DFT results

formula  system  method  remark  result
aqueous cleavage of the Si-O bond of Si(OH)2(O⁻)-OSiH3 (a cluster model of SiO2 in an alkali) by HF2⁻  3 further explicit waters, etchant at 1 mol/L, associative path  ωB97M-V/C-PCM//B3LYP-D4  this method missed its lab check; continuum solvation is poor at so high a charge  Gibbs energy barrier at 25 °C (largest rise from the reactants or any minimum reached first) 57.6 kJ/mol; log10 of the Eyring rate per bond in s⁻¹ (25 °C, 1 mol/L of etchant) 2.7
the aqueous cleavage of the Si-N bond of SiH-NH at a corner of the cage Si4(NH)6, whose other corners bear H (a cluster model of silicon nitride) by OH⁻  3 further explicit waters, etchant at 1 mol/L, associative path  ωB97M-V/SMD//B3LYP-D4  this method missed its lab check; ωB97M-V's Si-N barriers are far below those from measured etch rates  Gibbs energy barrier at 25 °C (largest rise from the reactants or any minimum reached first) 45.1 kJ/mol; log10 of the Eyring rate per bond in s⁻¹ (25 °C, 1 mol/L of etchant) 4.9; log10 of the second-order Eyring rate constant per bond in L mol⁻¹ s⁻¹ (25 °C, dilute limit) 4.9
the aqueous cleavage of the Ge-Si bond of GeH2(OH)-SiH3 (a cluster model of SiGe) by HF  3 further explicit waters, etchant at 1 mol/L, direct path with no adduct  r2SCAN-D4/SMD//B3LYP-D4  this method missed its lab check; ωB97M-V's barriers for Ge and SiGe are far above those from measured etch rates  Gibbs energy barrier at 25 °C (largest rise from the reactants or any minimum reached first) 141.4 kJ/mol; log10 of the Eyring rate per bond in s⁻¹ (25 °C, 1 mol/L of etchant) -12.0
aqueous cleavage of the Si-O bond of Si(OH)2-O in the ring Si(OH)2O(SiH2O)3 (a cluster model of SiO2) by HF  3 further explicit waters, etchant at 1 mol/L, associative path  r2SCAN-D4/SMD//B3LYP-D4  this method missed its lab check  Gibbs energy barrier at 25 °C (largest rise from the reactants or any minimum reached first) 48.9 kJ/mol; log10 of the Eyring rate per bond in s⁻¹ (25 °C, 1 mol/L of etchant) 4.2